Calculated properties

Task: estimate the r2SCAN result for lanthanum incorporated on the hafnium sublattice next to interstitial hydrogen in m-HfO2 (charge -2) (remark: such values missed their lab check).
Answer: O 1s initial-state CLS (binding-energy scale, perfect-crystal reference) of one atom at a distance of 3.0 Å from the defect centre -0.36 eV, oxygen 1s initial-state core-level shift (CLS) in binding energy with respect to the pristine crystal, for the one atom with the lower value among 2 inequivalent types 3.2 Å from the center of the defect -0.60 eV, initial-state chemical shift of the oxygen 1s binding energy, referenced to the perfect lattice, for the atom with the higher value of 2 distinct kinds lying 3.2 Å from the centre of the defect -0.38 eV, O 1s initial-state CLS (binding-energy scale, perfect-crystal reference) of one atom at a distance of 3.4 Å from the defect centre -0.55 eV, O 1s initial-state CLS (binding-energy scale, perfect-crystal reference) of one atom at a distance of 3.5 Å from the defect centre -0.48 eV and O 1s initial-state CLS (binding-energy scale, perfect-crystal reference) of one atom at a distance of 3.7 Å from the defect centre -0.62 eV

Task: estimate the LAK on r²SCAN geometries result for a Ga atom (neighbours O at 1.80, 1.83 and 1.85 Å; H at 1.65 Å; nearest metal Ga at 2.84 Å; 1.65 Å from the defect) at an O vacancy holding one H (charge 0; as H on metal; the missing O was bonded to 2 Ga and 1 Zn; nearest metals Zn at 1.7 Å, Ga at 1.9 Å, Ga at 1.9 Å, Ga at 3.1 Å and Zn at 3.3 Å) in amorphous 1:2:1 indium-gallium-zinc oxide (remark: a learned potential made the glass; it may ionize in a larger cell; this form is never the stable one in HSE06).
Answer: s-channel spin population in the atom's projector augmented-wave sphere 0.024 electrons, p-projected spin density integrated over the atomic PAW sphere 0.037 electrons and d-projected spin population within the atomic PAW sphere 0.008 electrons

Task: estimate the HISS result for lithium incorporated on the zinc sublattice next to interstitial fluorine in GaInO4Zn (P2/m) (with its cations ordered, net spin 4 μB at charge +2 and 3 μB at charge +1) (remark: the same atoms are lower as another defect; such values missed their lab check).
Answer: vertical transition energy for radiative electron capture, initial charge state +2 1.91 eV and vertical photoionization energy for hole emission from charge state +2 2.13 eV

Task: estimate the optB88-vdW//rev-vdW-DF2 result for the reaction Ru(acac)2(CO)2* → Ru(acac)2(CO)* + CO* on Ru(10-11) (acac: acetylacetonate) (remark: the same calculation in rev-vdW-DF2 missed its lab check).
Answer: forward activation barrier from the adsorbed reactant 0.08 eV and apparent activation energy relative to the gas-phase reactant -4.21 eV

Task: estimate the rev-vdW-DF2 result for the reaction Sc(Me-amd)3(g) + SiH4(g) → ScSi(s) + 3 C2H2(g) + 6 HCN(g) + 19/2 H2(g) (Me-amd: N,N'-dimethylacetamidinate) (remark: this method missed its lab check, putting depositions too far uphill).
Answer: ΔE_elec of reaction 20.89 eV, reaction Gibbs energy at 200 °C with all gaseous species at partial pressures of 1 bar 7.56 eV, reaction Gibbs energy at 300 °C with all gaseous species at partial pressures of 1 bar 5.27 eV and reaction Gibbs energy at 400 °C with all gaseous species at partial pressures of 1 bar 2.97 eV

Q: What does HSE06-D3//r²SCAN+rVV10 give for NH2 on a bare zinc-blende-phase ZnS(110) slab (coverage 0.82 per nm², intact) (remark: the same calculation in r2SCAN+rVV10 missed its lab check)?
A: The ΔE_ads (negative means binding) is -1.10 eV.

Q: What does r²SCAN+rVV10 give for polar orthorhombic (Pca21) HfO2 with Ca on 3.12% of the cation sites and Mo on 3.12% of the cation sites (stress-free, one quasi-random Hf30CaMoO64 cell)?
A: The mean Ca charge state from Bader partitioning, positive for electron loss is 1.58 e, the mean Hf charge state from Bader partitioning, positive for electron loss is 2.73 e, the mean Mo charge state from Bader partitioning, positive for electron loss is 2.85 e and the mean O charge state from Bader partitioning, positive for electron loss is -1.35 e.

Task: estimate the r²SCAN+rVV10 with HSE06 band edges result for interstitial Au in 2H-MoSe2 (P63/mmc) (remark: a lower state may be missing).
Answer: zero-phonon line energy E_ZPL for capture of a hole by the defect with charge 0 1.05 eV, dFC (hole capture, initial charge state 0) 0.22 eV and FWHM at 300 K of the luminescence from hole capture by a centre of charge 0 0.25 eV

Q: What does HSE06 give for rhodium incorporated on the zinc sublattice in wurtzite OZn (P63mc) (charge +1, spin 1, about C3v symmetry, nucleus: O with 3 Zn at 1.97 to 2.01 Å and 1 Rh at 2.04 Å, 2.04 Å from the atom with the most spin, mean of 3 alike)?
A: The ¹⁷O principal hyperfine coupling constant (smallest in magnitude) is -13.7 MHz, the oxygen-17 hyperfine interaction tensor eigenvalue with the middle absolute value is -27.8 MHz, the principal component of A(¹⁷O) with the largest absolute value is -42.2 MHz and the core correction A1c to the ¹⁷O Fermi-contact hyperfine coupling is 11.3 MHz.

Task: estimate the PBEsol ΔSCF on HSE06 geometries result for a Si atom (bonded to 3 O at 1.56 Å; 2.1 Å from the defect's centre; 3.9 Å into the amorphous SiO2 from the interface at the Ga face (0001) of GaN) at an O vacancy (charge +2; 2.5 Å into the amorphous SiO2 from the interface at the Ga face (0001) of GaN) in a stack of SiO2 on the polar faces of GaN (remark: atoms' shifts narrowly missed their lab check; one small model of the interface; a bond of the stack has broken; this charge may be bound only by the small cell; a final state kept from drawing electrons into an empty level; the frozen core made Si's shifts 12% too large in test molecules).
Answer: EB − ⟨EB⟩ for Si 2p (average taken inside the amorphous SiO2 without the defect) 1.99 eV, Si 2p ΔBE (initial-state part, ref. mean BE inside a-SiO2 without the defect) 2.27 eV and final-state term in ΔEB(Si 2p), taking the interior mean of the defect-free amorphous SiO2 as zero -0.28 eV

Task: estimate the PBEsol result for (Zn, Ti)-codoped w-AlN with Zn on 16.7% and Ti on 16.7% of cation sites ((0001) film at -1% biaxial strain, one quasi-random Al32Zn8Ti8N48 cell, uniform polarization reversal through the layered hexagonal structure) (remark: not checked against measurements).
Answer: ferroelectric switching barrier 365.0 meV per formula unit, ΔE between final and initial polarization states, E_final − E_initial, with dopants kept on their original sites -2.2 meV per formula unit and Ps = ΔP/2 along the c axis 133.1 μC cm⁻²

Task: estimate the DD-RSH-CAM result for lead incorporated on the aluminum sublattice in ordered AlSb0.5As0.5 (P-4m2) (an ordered alloy) (remark: spin-orbit coupling matters here, and is left out; a charge may not be stable; this method missed its lab check).
Answer: charge-state transition level (−/0) referenced to the VBM 1.39 eV and charge-state transition level (−/0) under the CBM 0.03 eV

Q: What does HSE06 give for vanadium (V, which isn't a vacancy) on Cd's site in wurtzite CdS (P63mc) (remark: this method missed its lab check)?
A: The most positive stable charge is 1 e and the q_min (lowest stable charge state) is 0.00 e.

Q: What does RPBE at r²SCAN's lattice give for scandium incorporated on the gallium sublattice next to a nitrogen interstitial in wurtzite GaN (P63mc) (charge 0, C1 but nearly Cs symmetry, local vibrational mode: the 2nd highest of 3, an asymmetric Ga-N-Sc stretch)?
A: The vibrational frequency in the harmonic approximation is 781 cm^-1.

Q: What does RPBE//rev-vdW-DF2 give for the reaction Ni(iPr-dad)2* → Ni(CH3CH(CH3)NCHCHNC(CH3)CH3)(iPr-dad)* + H* on Ni/Si-terminated NiSi(111) precovered with 2.6 H per nm² (1.54 nm² cell, iPr-dad: 1,4-diisopropyl-1,4-diazabutadiene) (remark: any barrier to entering the layer is left out)?
A: The apparent activation energy relative to the gas-phase reactant is 1.11 eV.

Q: What does HSE06 on r²SCAN geometries give for Si-site Al in the core of the 90° Si-core Shockley partial in CSi (F-43m) (Burgers vector 1/6⟨112⟩, line along ⟨110⟩, glide plane (111), core structure: glide set, with the double-period reconstruction, one defect per 12.3 Å of line) (remark: the same calculation in r2SCAN missed its lab check in Si)?
A: The dislocation binding energy for a Fermi level 0.64 eV above the valence band maximum, positive if attractive is 1.88 eV and the dislocation binding energy for a Fermi level 2.23 eV above the valence band maximum, positive if attractive is 0.61 eV.

Q: What does PBEsol on HSE06 geometries give for hafnium incorporated on the silicon sublattice next to sulfur incorporated on the oxygen sublattice in α-quartz O2Si (charge -1, spin 1/2, about C1 symmetry, nucleus: Hf with 3 O at 1.94 to 1.97 Å and 1 S at 2.42 Å, part of the defect and with the most spin) (remark: hardly checked against measurements for such a metal; this charge is never the stable one; the orbital term is left out, and may be large; the isotropic part lacks core polarization)?
A: The isotropic hyperfine coupling constant of ¹⁷⁷Hf is 281 MHz and the ¹⁷⁷Hf anisotropic hyperfine parameter b (A∥ = a + 2b) is 15.8 MHz.

Q: What does harmonic transition-state theory on rev-vdW-DF2 give for the decomposition of Nb(CH3)3Cl2* to Nb(CH3)3Cl* + Cl* over silicon-terminated NbSi2(10-12) with preadsorbed hydrogen (9.8 atoms/nm²) (1.53 nm² cell) (remark: this method missed its lab check on clean surfaces' barriers; the layer rearranges into a higher form than its reference, and a lower one may exist; the saddle has no imaginary mode on a rigid slab; the surface itself rearranges; may be too fast, as any rise to the separated fragments isn't counted)?
A: The log10(kf/s⁻¹) at 200 °C is 8.3, the log10(kf/s⁻¹) at 300 °C is 9.2 and the log10(kf/s⁻¹) at 400 °C is 9.9.

Task: estimate the r²SCAN-D4//ωB97X-D3(BJ) result for the gas-phase ion-pair formation e⁻ + CoCp(CO)(NMe3) → CoCp(NMe3)⁻ (as loosely held pieces) + CO⁺ + e⁻ (remark: not checked against measurements; a ground state's spin is unsure).
Answer: 0 K thermochemical limit for the reaction 15.93 eV

Task: estimate the BEEF-vdW on rev-vdW-DF2 geometries result for an ordered monolayer of the thiol C7H8S (R-SH → RS* + ½ H2, R = benzyl) on bare NiAl(110) (4.33 molecules per nm², 2 per cell) (remark: not checked against measurements).
Answer: reaction energy per molecule relative to the uncoated surface and gas-phase molecules (negative = favorable) -1.18 eV and work function of the surface without the monolayer 4.89 eV

Task: estimate the binary-encounter-Bethe (BEB) theory on G0W0 levels//ωB97X-D3(BJ) result for gaseous GeFBr2 (name: dibromofluorogermyl radical) (remark: not checked against measurements).
Answer: Maxwell-averaged electron ionisation rate coefficient ⟨σv⟩ at Te = 2 eV 3.1e-16 m³/s, Maxwell-averaged electron ionisation rate coefficient ⟨σv⟩ at Te = 3 eV 2.7e-15 m³/s, Maxwell-averaged electron ionisation rate coefficient ⟨σv⟩ at Te = 5 eV 1.8e-14 m³/s and Maxwell-averaged electron ionisation rate coefficient ⟨σv⟩ at Te = 10 eV 9.1e-14 m³/s

Task: estimate the harmonic transition-state theory on RPBE//rev-vdW-DF2 result for WOCl4(ads) → WCl4(ads) + O(ads) on WSi2(112) (tetragonal, Si termination, W precoverage 18.5 nm⁻²) (1.24 nm² cell) (remark: an adsorbed state may be short-lived; it may split as it lands; the barrier may be far too high, as the path may not begin at the reactant's lowest pose; the saddle has no imaginary mode on a rigid slab; the layer is metastable; may be too fast, as any rise to the separated fragments isn't counted; further bonds break past the saddle).
Answer: log10(kf/s⁻¹) at 200 °C 7.1, log10(kf/s⁻¹) at 300 °C 8.1 and log10(kf/s⁻¹) at 400 °C 8.8

Task: estimate the optB88-vdW//rev-vdW-DF2 result for CH3CHOH adsorbed on Mo(110) precovered with 5.3 I per nm² (1.12 nm² cell) (remark: the same calculation in rev-vdW-DF2 missed its lab check on clean surfaces; the layer rearranges into a higher form than its reference, and a lower one may exist).
Answer: formation energy E_f with respect to gaseous CH4, H2O and H2 1.83 eV and shift in adsorption energy vs. the clean surface (positive if weaker) 0.86 eV

Task: estimate the r2SCAN result for Ta substitutional for Al at the θ-CuAl2 (211) twin boundary (substituting for Al 0.9 Å from the boundary plane, one solute atom per 0.74 nm²) (remark: not checked against measurements).
Answer: segregation energy relative to a substitutional site in bulk CuAl2 (negative = favorable segregation) -0.21 eV